DFT results

- wurtzite BeS, P = 4 GPa: PBEsol theoretical band gap 3.28 eV; vs experiment: BeS (F-43m) at ambient pressure: band gap = 5.5 eV